AlTaPt2 (Pmm2), on the lattice of MgTaPt2 by HSE -> theoretical band gap 0.00 eV
AlVPd2 (P4/mmm, tetragonal) by HISS -> theoretical band gap 0.00 eV
TiIrRhIn (I-4m2), -0.5% biaxial strain in the (001) plane by SCAN -> theoretical band gap 0.00 eV
Ti4AlN2S (P-6m2, hexagonal), in the Ti4AlC2S lattice by HSE -> theoretical band gap 0.00 eV
wurtzite AlN, uniaxial [0001] strain of +2% by HSE -> theoretical band gap 5.60 eV [measured: unstrained AlN (hexagonal, P63mc): band gap 6.28 eV (0 K)]
delafossite CuInO2, uniaxial [11-20] strain of +0.75% by TASK -> theoretical band gap 1.26 eV
ScInN2 (I4_1/amd, tetragonal), under 10 GPa by r²SCAN -> theoretical band gap 2.16 eV
RbTlHfF6 (P312, trigonal), in the CsTlHfF6 lattice by HSEsol -> theoretical band gap 6.33 eV
In7P3As3Sb (R3m) by HSE -> theoretical band gap 0.00 eV
Hf2GeN (P6_3/mmc, hexagonal), (0001)-plane biaxial strain: +2.4%, cell clamped out of plane by r²SCAN -> theoretical band gap 0.00 eV
Rh4Sn3Pb5 (P-43m, cubic), uniaxial [110] strain of +1.2% by AM05 -> theoretical band gap 0.00 eV
chalcopyrite CdSnAs2 by HSE -> theoretical band gap 0.22 eV [measured: band gap 0.26 eV (chalcopyrite, 0 K)]
Cu2SiO4 (I-42d, tetragonal) by HSE03 (remark: doubtful) -> theoretical band gap 2.20 eV
Mg3Zn3Se5Te (P3m1) by HSE -> theoretical band gap 1.73 eV
Hg3Zn2Te5 (I-4m2, tetragonal), +2.4% [001] uniaxial strain, lateral dimensions fixed by r²SCAN (remark: doubtful: the gap is so narrow that the bands may be crossed or inverted) -> theoretical band gap 0.14 eV
GeSi3C6 (Cm, monoclinic) by rMS-RPBEl -> theoretical band gap 0.00 eV
ZnZrRuRh (F-43m, cubic) by HSEsol -> theoretical band gap 0.00 eV
Cd3Zn2STe4 (Imm2, orthorhombic) by HSE -> theoretical band gap 1.55 eV
Nb5Ir (Cmmm, orthorhombic), in the V5Ir lattice by GGA-PBEsol -> theoretical band gap 0.00 eV
PtCd3 (Pmmm, orthorhombic) by r²SCAN -> theoretical band gap 0.00 eV
SnN (P-62m, hexagonal) by HSE -> theoretical band gap 0.00 eV
GaAlB2N4 (R3m, rhombohedral), (0001) biaxial strain, ε = +1% by r²SCAN50 -> theoretical band gap 7.04 eV
GeH3Cl (Cmc2_1, orthorhombic), under 6 GPa by GW (G0W0 from HSE06) -> theoretical band gap 7.14 eV
In5AlAs3Bi3 (P3m1, trigonal), uniaxial [11-20] strain of -3% by GGA-PBEsol -> theoretical band gap 0.00 eV